Computed values

AlGa<sub>2</sub>N<sub>2</sub>P [Imm2], Al<sub>P</sub><sup>0</sup>, 30-atom cell by HSE → calculated widest gap near the Fermi level 1.266 eV, calculated gap between filled and empty levels 1.266 eV
SrIn5 [Cmmm], (100) surface, 4.7 Å film by GGA-PBEsol → work function 3.7 eV
stannite CZTSe, tin-site rhenium, on 1 of 5 sublattice sites by vdW-DF (remark: doubtful: the moment doesn't fit the electron count, so bands are partly filled on this k-mesh) → net spin moment of the cell 1.22 μB, largest spin moment on one atom 0.732 μB
Ba<sub>2</sub>InO<sub>6</sub>W [Fm-3m], Cs<sub>Ba</sub>, 1 in 8 by HSE (remark: doubtful: it includes the strain energy of another functional's geometry) → substitution energy 1.3 eV
CaRh<sub>2</sub>Y(110) [P4/mmm], 7.1 Å film by HSE → work function 3.6 eV
barium diselenite [C2/c], sheet, 1 layer by rVV10 → calculated smallest direct gap 3.128 eV
P<sub>3</sub>SSc<sub>4</sub> [Cmmm] by HSE → density of states within about 0.4 eV of the Fermi level 0.198 states/eV per atom
RhYZn<sub>4</sub> [F-43m], Vac<sub>Rh</sub><sup>0</sup>, 24-atom cell, from the pure elements by r²SCAN → formation energy 3.2 eV
magnesium germanide(10-10) [P-62m], 6.2 Å film by HSE (remark: doubtful: it includes the strain energy of another functional's geometry) → surface energy 1.0 J/m2
I<sub>2</sub>Se<sub>2</sub>Zr [C2/m], sheet, 3 layers by rVV10 → cleavage energy 0.3 J/m2
Ga2SSeTe [Cm, monoclinic] by HSE → shortest distance between two atoms 2.321 Å
Ga<sub>5</sub>HfMg<sub>2</sub> [P-1] by GGA-PBEsol (remark: doubtful) → density of states within about 0.4 eV of the Fermi level 0.367 states/eV per atom
KN2O2SF5 [P21/m], Se substituting for S, 1 in 4 by DD-r²SCANH → calculated widest gap near the Fermi level 6.896 eV, calculated gap between filled and empty levels 6.896 eV
Ca<sub>2</sub>GaNi<sub>3</sub>Si<sub>4</sub> [C222], Co<sub>Ni</sub> (4-fold site), 1 in 9 by GGA-PBEsol (remark: doubtful: it relaxed to a cell whose proportions differ from the given one's by over 8%) → density of states within about 0.4 eV of the Fermi level 0.435 states/eV per atom
inverse spinel nickel ferrite [Imma], Vac<sub>O</sub><sup>0</sup> (next to 2 Fe and 2 Ni), 28-atom cell by GGA-PBEsol (remark: doubtful) → density of states within about 0.4 eV of the Fermi level 0.620 states/eV per atom, spin polarisation near the Fermi level -75.37 %, net spin moment of the cell 16 μB, largest spin moment on one atom 3.243 μB
CaCl<sub>4</sub>Mn, Ga<sub>Mn</sub> in a sheet, 1 in 6 by r²SCAN+rVV10 → net spin moment of the cell 26 μB, largest spin moment on one atom 4.587 μB